* bixbyite In<sub>2</sub>O<sub>3</sub>, Si<sub>In</sub>–O<sub>i</sub> pair, charge +2, spin 1/2, on the In site with 6 O at a mean 2.19 Å, about C1 symmetry, nucleus: In with 6 O at 2.07 to 2.49 Å, 3.09 Å from the atom with the most spin: HSE06 (remark: the sign means little, as η is near 1) NQCC of ¹¹⁵In -91.3 MHz, EFG asymmetry (V<sub>xx</sub> − V<sub>yy</sub>)/V<sub>zz</sub> 0.99
* InGaZnO4 (P2/m), Si on Ga's site next to a vacancy of Zn, Ga and Zn ordered in rows, charge 0, spin 1/2, about C1 symmetry, nucleus: In with 6 O at 2.10 to 2.28 Å, 4.59 Å from the atom with the most spin: PBEsol on HSE06 geometries (remark: this charge is never the stable one) NQCC of ¹¹⁵In 215 MHz, integrated spin magnetization in the atom's Voronoi volume 0.000 electrons